According to r2SCAN+rVV10, SrPb4Te5 (I4/mmm) has a calculated VBM–CBM gap of 1.29 eV. At the r2SCAN+U level, tetragonal Sr2VWO6 (I4/m, no. 87) shows a ΔHf of -2.85 eV/atom.